scalar-relativistic MP2 run on isolated system of one neutral fluorine atom and one neutral platinum atom, lowest electronic state found, head-on collision, by centre-of-mass energy (remark: not checked against measurements; lacks spin-orbit coupling, which matters here) finished: distance of closest approach r0 at E = 1 eV = 1.457 Å, distance of closest approach r0 at E = 3 eV = 1.407 Å, distance of closest approach r0 at E = 10 eV = 1.295 Å, distance of closest approach r0 at E = 30 eV = 1.139 Å, distance of closest approach r0 at E = 100 eV = 0.921 Å, distance of closest approach r0 at E = 300 eV = 0.711 Å
rev-vdW-DF2 with spin-orbit coupling run on multilayer MoSe2 (N = 4, layer sequence AbA CaC AcA CaC), sites lettered from the bottom, anions in capitals (remark: not checked against measurements) finished: VBM at Γ relative to the vacuum level above = -5.224 eV, layer 1 character of the valence-band maximum (bottom layer = 1) = 16 %, layer 2 character of the valence-band maximum (bottom layer = 1) = 45 %, layer 3 character of the valence-band maximum (bottom layer = 1) = 33 %, layer 4 character of the valence-band maximum (bottom layer = 1) = 7 %, energy of the conduction band bottom at 0.56 of the Γ-to-K line with the top-side vacuum level set to zero = -4.304 eV
PBEsol on r2SCAN+rVV10 geometries run on C2/m β-Ga2O3 as a free-standing (100) film of 6 cation layers, indexed on a 12.2 × 3.0 × 5.8 Å cell, 2×1 cell, with 1 H2O taken up on each face per 35 Å² cell (remark: not checked against measurements) finished: energy relative to the bulk β (C2/m) phase and free H2O at 0 K = 54.0 meV per cation
B3LYP-D4/C-PCM run on the second intermediate in the aqueous cleavage of the Ge-O bond of GeCl2(OH)-OGeH3 (a cluster model of GeO2) by HF with H3O⁺, 3 further explicit waters, etchant at 1 mol/L, its parts already together, associative path; at this point: adduct finished: d(Ge–O) for the bond to the leaving group = 1.966 Å, length of the new Ge-F bond = 1.844 Å, ∠(new ligand–central atom–leaving group) = 177 deg
B2GP-PLYP-D3(BJ)//ωB97X-D3(BJ) run on gaseous FeBr2, name: iron dibromide (remark: not checked against measurements; spin-contaminated) finished: EA_v = 2.12 eV, adiabatic EA = 2.12 eV, vertical electron detachment energy of the anion = 2.15 eV
PBEsol on r2SCAN geometries run on hexagonal ZnO (space group P6_3mc), manganese on a zinc site at an I2-type (0001) stacking fault, charge 0 (remark: not checked against measurements) finished: segregation energy at the site closest to the fault plane (negative = bound) = -0.029 eV
r2SCAN on r2SCAN+rVV10 geometries run on (0001) surface of β-Si3N4 with NH2 and NH coverages of 6.0 and 6.0 nm⁻², surface N atom (bonded to 2 Si, and to Ga of the adsorbate; 1.4 Å below the adsorbate-free surface's top heavy atom) beside the adsorbed product of the step N-H* + GaEt3 → N-GaEt2* + C2H6, coverage 0.67 per nm² (remark: the product may have lower forms) finished: N Bader charge (ground state) = -2.13 e, q_Bader(N) with the core hole (hole charge included) = -1.63 e
r2SCAN+rVV10 run on short-circuited LaNiO3/KNbO3/LaNiO3 (001) capacitor with a tetragonal P4mm film and LaO-terminated electrodes, 17 cation planes thick, ending in NbO2, cubic perovskite LaNiO3 strained to fit the film, abrupt single-domain model, at the interface that the polarization points toward (remark: not checked against measurements) finished: interfacial Nb–La contact density (Nb in the film, La in the electrode) = 25.4 per nm², shortest Nb(film)–La(electrode) distance = 3.60 Å, mean separation of film Nb and electrode La atoms in contact across the interface = 3.60 Å, interfacial K–La contact density (K in the film, La in the electrode) = 6.3 per nm², shortest K(film)–La(electrode) distance = 4.25 Å, mean separation of film K and electrode La atoms in contact across the interface = 4.25 Å
r2SCAN+rVV10 run on GaCl3 on a free-standing MoS2 monolayer, coverage 0.72 per nm², intact finished: adsorbate net charge from Bader analysis = -0.09 e, adsorbate-induced shift of the vacuum level = 0.63 eV
DFT-r2SCAN run on an O vacancy with added F near the interface of amorphous HfO2 on amorphous InGaZn4O7, 1.8 Å into the amorphous InGaZn4O7 from interface 1 (remark: one site in one model; a lower structure may be missing; not checked against measurements) finished: passivation reaction energy at the midgap Fermi level of amorphous InGaZn4O7, chemical potential set by F2 molecules (negative if exothermic) = -2.95 eV, E_reaction (passivation by HF, −1/2 H2) at EF = E_midgap of a-InGaZn4O7, negative for exothermic = -0.14 eV
scalar-relativistic r2SCAN run on an isolated pair of neutral Rh and Pt atoms, lowest electronic state found finished: highest occupied molecular orbital (HOMO) energy at r = 1.5 Å = -4.42 eV, highest occupied molecular orbital (HOMO) energy at r = 1.6 Å = -4.40 eV, highest occupied molecular orbital (HOMO) energy at r = 1.8 Å = -4.47 eV, highest occupied molecular orbital (HOMO) energy at r = 2 Å = -4.57 eV, highest occupied molecular orbital (HOMO) energy at r = 2.2 Å = -4.67 eV
HSE06 (partly with r2SCAN force constants) + T-matrix and Boltzmann transport run on cubic C (space group Fd-3m), interstitial Na, charge +1, no free-carrier scattering, 1e20 defects/cm³, 300 K, relaxation-time approximation (remark: the same calculation in r2SCAN missed its lab check on dopants that give free carriers; from a small supercell, whose images affect the defect strongly) finished: phonon frequency f_50 at 50% of the accumulated κph = 4.5 THz, cutoff phonon mean free path for 50% accumulation of κ_lat = 3100 nm